Calculated properties

[DFT-r2SCAN] Al2CrTi3C2 (P3m1), zirconium substituting for titanium (site 3 of 3), on 1 of 12 sublattice sites: substitution energy = 0.60 eV
[DFT-PBEsol] GaNaGeO4 (I-4), tin substituting for gallium, on 1 of 5 sublattice sites: substitution energy = 2.42 eV
[DFT-PBEsol] Sc3NO3 (P21/m), hydrogen substituting for oxygen (site 3 of 3), on 1 of 12 sublattice sites: substitution energy = 5.12 eV
[DFT-HSE06] AlSiCN (P3m1), tin substituting for silicon, on 1 of 18 sublattice sites: substitution energy = 3.37 eV
[SevenNet-l3i5 (machine-learned potential)] A15 Nb3Ge (Pm-3n), titanium substituting for germanium, on 1 of 8 sublattice sites: substitution energy = 1.11 eV
[DFT-PBEsol] AlGa5InAs7 (Cm), sulfur substituting for arsenic (site 7 of 7), on 1 of 21 sublattice sites (remark: doubtful): substitution energy = 0.26 eV
[PET-OMat-S (machine-learned potential)] Ca5In (P4/mmm), Mg substituting for In, 1 in 4: substitution energy = 0.79 eV
[vdW-DF2] Ge3N4 (I41/amd), bismuth substituting for germanium (4-fold site), on 1 of 12 sublattice sites: substitution energy = 2.78 eV